Simulation summary

compound; space group; functional; net moment [μB/atom]; experiment
Mn2FeO4; I41/amd; r2SCAN+U; 0.57; Mn2FeO4 (spinel): saturation moment per atom 0.221 μB